DFT results

## F_O in low-density a-InGaZnO4 (5.24 g/cm³), at an O site originally bonded to Ga at 1.91 Å, Zn at 1.95 Å, In at 2.17 Å
HISS results
remark: a learned potential made the glass; not checked against measurements; one site in one model
Fermi level, counted upwards from the conduction band minimum, at which the ion takes two electrons and parts into a neutral O vacancy and a distant ion (charge +1): -0.05 eV

## F on O's site in amorphous In-Ga-Zn oxide (In:Ga:Zn = 1:1:4), at an O site originally bonded to Zn at 1.99 Å, Zn at 2.03 Å, Zn at 2.04 Å, Zn at 2.09 Å
DD-PBE0 results
remark: a learned potential made the glass; not checked against measurements; one site in one model
Fermi level, counted upwards from the conduction band minimum, at which the ion takes two electrons and parts into a neutral O vacancy and a distant ion (charge +1): 0.45 eV

## Cl on O's site in amorphous Ga2O3, at an O site originally bonded to Ga at 1.86 Å, Ga at 1.86 Å, Ga at 1.91 Å
DD-PBE0 results
remark: a learned potential made the glass; not checked against measurements; one site in one model
Fermi level, counted upwards from the conduction band minimum, at which the ion takes two electrons and parts into a neutral O vacancy and a distant ion (charge +1): -1.07 eV

## fluorine incorporated in place of oxygen in an amorphous oxide of In, Ga and Zn in the atomic ratio 1:3:6, at an O site originally bonded to Ga at 1.85 Å, Zn at 1.96 Å, Zn at 2.05 Å, In at 2.63 Å
HISS results
remark: a learned potential made the glass; not checked against measurements; one site in one model
Fermi level, counted upwards from the conduction band minimum, at which the ion takes two electrons and parts into a neutral O vacancy and a distant ion (charge +1): 0.11 eV

## substitutional F on the O site in amorphous Ga-Zn-O (Ga:Zn = 5:1), at an O site originally bonded to Ga at 1.85 Å, Ga at 1.85 Å, Ga at 1.89 Å
HSE06 (relaxed in HSE06) results
remark: a learned potential made the glass; not checked against measurements; one site in one model; it settled at another place or with other bonds
Fermi level, counted upwards from the conduction band minimum, at which the ion takes two electrons and parts into a neutral O vacancy and a distant ion (charge +1): -0.22 eV